{"compound": "CaCd2O3", "space_group": "P-3m1", "method": "PET-OMAD-S (machine-learned potential)", "average volume per atom [A^3/atom]": 13.1}
{"compound": "InGaBP3", "space_group": "P3m1, no. 156", "method": "AM05", "average volume per atom [A^3/atom]": 18.9}
{"compound": "TaMo5", "space_group": "P2/m", "method": "MACE-MPA-0 (machine-learned potential)", "average volume per atom [A^3/atom]": 16.1}
{"compound": "ordered Sn0.25Ge0.75", "space_group": "P-4m2, no. 115", "method": "PET-OMat-S (machine-learned potential)", "average volume per atom [A^3/atom]": 27.0}